Simulation summary

TeO3, sheet
functional: DFT-r2SCAN
E_vac − E_CBM: 6.3 eV

monoclinic ordered Ta0.5Nb0.5As0.125P0.875 (No. 8), Mo atom occupying a Ta lattice site (site 2 of 4), 1 in 8
functional: DFT-PBEsol
density of electronic states g(E) within roughly 0.4 eV on either side of the Fermi level: 0.260 states/eV per atom

Ag2Al (Cm), neutral Al vacancy (site 1 of 2), 36-atom cell, Al-rich
functional: TM
remark: doubtful: it includes the strain energy of another functional's geometry
defect formation energy: 1.3 eV

monoclinic ordered GaTe0.5Se0.5 (No. 10)
functional: rev-vdW-DF2
atomic volume: 28 Å^3/atom

monoclinic Ti3SnC (No. 12)
functional: r²SCAN+SOC
density of electronic states g(E) within roughly 0.4 eV on either side of the Fermi level: 0.933 states/eV per atom

cubic MoMnIrSi (No. 216), (110) face, 4.2 Å film
functional: PBEsol+SOC
remark: doubtful
electron work function: 4.6 eV

Hf5Rh4Cu (P4/mmm), (110) surface, 6.9 Å film
functional: HISS
electron work function: 4.2 eV

MgSn2O5 (Cmc21)
functional: DFT-HSE06
remark: doubtful: it includes the strain energy of another functional's geometry
heat of formation: -2.0 eV atom⁻¹

LiLaPtSn (F-43m), Ni substituting for Pt, 1 in 8
functional: r²SCAN+rVV10
ΔE_sub: 1.4 eV

rhombohedral ordered Cd0.5Zn0.5Te (No. 160), neutral Te vacancy (site 5 of 8), 48-atom cell, from the pure elements
functional: MS0
remark: doubtful: it includes the strain energy of another functional's geometry
defect formation energy: 2.3 eV

Zr3PdNiCuAl3 (P-6), neutral Al vacancy, 27-atom cell, from the pure elements
functional: DFT (LDA)
remark: doubtful: it includes the strain energy of another functional's geometry
defect formation energy: 3.3 eV

SrPdIn (Pnma)
functional: DFT-r2SCAN
cell length a: 7.623 angstrom
lattice parameter b: 4.587 angstrom
lattice parameter c: 8.568 angstrom
D_calc: 6.849 g/cm³
average distance from each atom to its closest neighbor: 2.951 angstrom
mean interatomic distance between palladium and its 9 nearest neighbouring atoms: 3.075 angstrom

YNbAsO (P4/nmm), (100) surface, 9.8 Å film
functional: HISS
electron work function: 3.8 eV

Sc2Cr2CSi2 (C2/m), (100) surface, 12.7 Å film
functional: DFT-PBEsol
net magnetization: 0.3 Bohr magnetons per atom

orthorhombic Fr3KBr2Cl2 (No. 65)
functional: DFT-r2SCAN
θD from elastic constants: 109.0 K

tetragonal AgSn5Sb4 (No. 139), (100) face, 12.0 Å film
functional: r²SCAN+D3(BJ)-ATM
surface energy per unit area: 0.4 J m-2

hexagonal ordered TaW0.5Mo0.5S4 (No. 187), Sb atom occupying a S lattice site (site 2 of 4), 12.5% Sb
functional: DFT (LDA)
density of electronic states g(E) within roughly 0.4 eV on either side of the Fermi level: 0.489 states/eV per atom

In4AlP4Sb (Cm)
functional: DFT-r2SCAN
cell length a: 7.240 angstrom
lattice parameter b: 4.215 angstrom
lattice parameter c: 17.44 angstrom
D_calc: 4.610 g/cm³
average distance from each atom to its closest neighbor: 2.528 angstrom
mean interatomic distance between indium and its 4 nearest neighbouring atoms: 2.610 angstrom

NdAlH6 (R-3m)
functional: optB86b-vdW+U
density of electronic states g(E) within roughly 0.2 eV on either side of the Fermi level: 0.730 states/eV per atom
spin polarization ratio near the Fermi energy: 91.89 %
maximum spin magnetic moment on a single atom: 2.868 Bohr magnetons

orthorhombic ScTiCo4Ga6 (No. 38)
functional: DFT-r2SCAN
θD from elastic constants: 330.7 K

monoclinic Y5HfP6 (No. 12)
functional: MACE-MPA-0 (machine-learned potential)
heat of formation: -1.6 eV atom⁻¹

tetragonal Pb3SeTe2 (No. 129)
functional: DFT-HSE06
calculated min. direct gap: 0.890 eV

hexagonal tungsten disilicide (No. 180), Fe atom occupying a W lattice site, 1 in 9
functional: DFT (LDA)
remark: doubtful: it includes the strain energy of another functional's geometry
ΔE_sub: 0.9 eV

rhombohedral LiRuO3 (No. 167), (11-20) face, 7.6 Å film
functional: PBEsol+DMFT
largest paramagnetic-state d-shell local moment at long times: 0.392 Bohr magnetons
largest instantaneous d-electron local moment: 1.672 Bohr magnetons
quasiparticle mass enhancement 1/Z: 1.389

orthorhombic antimony trisulfide, Cr atom occupying a Sb lattice site (3-fold site), 1 in 16
functional: rVV10
M_tot per cell: 3 Bohr magnetons
maximum spin magnetic moment on a single atom: 2.730 Bohr magnetons

tetragonal ordered Cd0.6Zn0.4Te (No. 119), (100) face, 4.5 Å film
functional: DFT-HSE06
E_vac − E_CBM: 3.0 eV

orthorhombic CoInAgCu2 (No. 63)
functional: DFT-PBEsol
density of electronic states g(E) within roughly 0.4 eV on either side of the Fermi level: 0.703 states/eV per atom
spin polarization ratio near the Fermi energy: -52.45 %
maximum spin magnetic moment on a single atom: 1.589 Bohr magnetons

hexagonal Hf6PtSe2 (No. 189), (10-10) face, 19.2 Å film
functional: DFT-HSE06
calculated electronic band gap: 0.0 eV

orthorhombic Zr4CoCu3 (No. 25)
functional: DFT-HSE06
density of electronic states g(E) within roughly 0.4 eV on either side of the Fermi level: 0.731 states/eV per atom

rhombohedral Na2Li2PbSb2 (No. 166), (10-11) face, 8.4 Å film
functional: DFT-r2SCAN
E_vac − E_CBM: 3.2 eV

tetragonal Ga3PAsSb (No. 115), Sn atom occupying an As lattice site, 1 in 4
functional: r²SCAN+D3(BJ)-ATM
remark: doubtful
M_tot per cell: 0.060 Bohr magnetons
maximum spin magnetic moment on a single atom: 0.009 Bohr magnetons

SrIrCoB2 (I-4m2), (100) surface, 3.7 Å film
functional: DFT-PBEsol
remark: doubtful
electron work function: 4.7 eV